DFT results

With r2SCAN+U, we obtain for KSrTiOsO6 (space group Fddd) a net moment of 0.0 μB per atom. Calculations on Na2Ti2As2O (space group I4/mmm) (double counting: fixed, kelvin: 600) with PBEsol+DMFT at 600 K with a fixed double counting yield a magnetic ions' share of the states at the poorer edge of the gap by DMFT, taken as 0 if there is no gap or a wide band sets it of 0.0 %. With r2SCAN+rVV10, we obtain for RaAg2Hg2S4 (space group I4/mcm) a volume of 29 Å³ per atom. With DFT (r2SCAN), we obtain for TiBeSi (space group P63/mmc) a shear modulus of 110.3 GPa and a Young's modulus of 263 GPa. With r2SCAN+rVV10, we obtain for Gd2Cu5Ga12 (space group I4/mmm) (remark: the magnetic order is undecided) a net moment of 0.7 μB per atom. Calculations on CrWCl6 (space group P-62m) with r2SCAN+U+rVV10 yield a largest atomic moment of 2.68 μB, a magnetisation of 0.00 T and a lead of parallel spins over the best other order of -131 meV per magnetic atom. Calculations on PbF4 (space group I4/mmm) with hybrid DFT (HSE06) yield a calculated least direct gap of 4.33 eV. Calculations on KBiF4 (space group I41/amd) with hybrid DFT (HSE06) yield a calculated least direct gap of 6.22 eV. With DFT (r2SCAN), we obtain for Cr3GaN (space group P-4m2) a largest atomic moment of 2.43 μB, a magnetisation of 0.00 T, a size of the spin polarisation at Fermi level of 0.0 % and a lead of parallel spins over the best other order of -235 meV per magnetic atom. Calculations on NaH4BO4 (space group P21) with r2SCAN+rVV10 yield an energy of formation of -1.6 eV per atom. As measured, NaH4BO4 (P-1) has a formation enthalpy of -378 kcal/mol (298 K). Calculations on Sc2HfFe6 (space group I41/amd) with DFT (r2SCAN) yield an energy of formation of -0.2 eV per atom. With DFT (r2SCAN), we obtain for CeScAs (space group I4/mmm) a largest atomic moment of 1.38 μB, a magnetisation of 0.44 T, a size of the spin polarisation at Fermi level of 45 % and a lead of parallel spins over the best other order of 42 meV per magnetic atom.